First-principles data

| formula | space group | system | theory | result |
|---|---|---|---|---|
| YMg$_{5}$Ir | Cmcm | Mössbauer hyperfine parameters of 193Ir | r²SCAN | isomer shift against Ir metal (Ir) 1.41 mm/s |
| Ca$_{4}$Ir$_{6}$O$_{19}$ | I23 | Mössbauer hyperfine parameters of 193Ir | r²SCAN | isomer shift against Ir metal (Ir) 0.04 mm/s |
| Ir$_{2}$Ga$_{2}$Si | P$\bar{3}$m1 | Mössbauer hyperfine parameters of 193Ir | r²SCAN | isomer shift against Ir metal (Ir) -0.10 mm/s |
| ZrFeIrAl | F$\bar{4}$3m | Mössbauer hyperfine parameters of 193Ir | r²SCAN | isomer shift against Ir metal (Ir) 0.81 mm/s; quadrupole splitting (Ir) 0.00 mm/s |
| TaNb$_{6}$Ir | Pm$\bar{3}$ | Mössbauer hyperfine parameters of 193Ir | r²SCAN | isomer shift against Ir metal (Ir) 1.52 mm/s; quadrupole splitting (Ir) 0.00 mm/s |
| LaIrGeP | P4/nmm | Mössbauer hyperfine parameters of 193Ir | r²SCAN | isomer shift against Ir metal (Ir) -0.71 mm/s |
| Ca$_{2}$Ir$_{2}$Si$_{2}$B | C2/m | Mössbauer hyperfine parameters of 193Ir | r²SCAN | isomer shift against Ir metal (Ir) 0.99 mm/s |
| Nb3IrPt2 | P4/mmm | 193Ir Mössbauer spectrum | r²SCAN | isomer shift against Ir metal (Ir) 1.18 mm/s |
| IrI₄ (iridium tetraiodide) | #12 | 193Ir Mössbauer spectrum | r2SCAN+rVV10 | isomer shift against Ir metal (Ir) -1.45 mm/s |
| Rh$_{2}$IrZn | Cm | Mössbauer hyperfine parameters of 193Ir | r²SCAN | isomer shift against Ir metal (Ir) 0.49 mm/s |
| Co$_{4}$Ni$_{15}$Ir | P4/mmm | Mössbauer hyperfine parameters of 193Ir | r²SCAN | isomer shift against Ir metal (Ir) 0.66 mm/s |
| Sr$_{3}$IrCu | Pmmn | Mössbauer hyperfine parameters of 193Ir | r²SCAN | isomer shift against Ir metal (Ir) 1.91 mm/s |
| SrIrGa | P-6m2 | 193Ir Mössbauer spectrum | r²SCAN | isomer shift against Ir metal (Ir) 1.29 mm/s |
| Cr4RuIr | F-43m | 193Ir Mössbauer spectrum | r²SCAN | isomer shift against Ir metal (Ir) 0.65 mm/s; quadrupole splitting (Ir) 0.00 mm/s |
| Hf$_{4}$IrPd | P4/mcc | Mössbauer hyperfine parameters of 193Ir | r²SCAN | isomer shift against Ir metal (Ir) 2.34 mm/s |
| Ba3CaIr2O9 | P-3m1 | 193Ir Mössbauer spectrum | r²SCAN | isomer shift against Ir metal (Ir) -0.18 mm/s |
| YIr$_{3}$Si$_{7}$ | R$\bar{3}$c | Mössbauer hyperfine parameters of 193Ir | r²SCAN | isomer shift against Ir metal (Ir) 0.45 mm/s |
| Zr$_{3}$NiIr$_{2}$In$_{2}$Al | Amm2 | Mössbauer hyperfine parameters of 193Ir | r²SCAN | isomer shift against Ir metal (Ir) 1.40 mm/s |
| Ni$_{3}$IrSb$_{8}$ | P2/m | Mössbauer hyperfine parameters of 193Ir | r²SCAN | isomer shift against Ir metal (Ir) 0.00 mm/s |
| PdIrVO$_{6}$ | P$\bar{3}$1c | Mössbauer hyperfine parameters of 193Ir | r²SCAN | isomer shift against Ir metal (Ir) -0.85 mm/s |
| Hf$_{5}$Ni$_{2}$Ir | I4/mcm | Mössbauer hyperfine parameters of 193Ir | r²SCAN | isomer shift against Ir metal (Ir) 2.54 mm/s |
| Sr$_{2}$IrAu$_{3}$Ga$_{4}$ | P$\bar{4}$m2 | Mössbauer hyperfine parameters of 193Ir | r²SCAN | isomer shift against Ir metal (Ir) -0.22 mm/s |
| VCoIr$_{2}$ | P4/mmm | Mössbauer hyperfine parameters of 193Ir | r²SCAN | isomer shift against Ir metal (Ir) 1.13 mm/s |
| Eu$_{3}$Ir$_{4}$Ge$_{4}$ | I$\bar{4}$3m | Mössbauer hyperfine parameters of 193Ir | r²SCAN | isomer shift against Ir metal (Ir) -0.22 mm/s |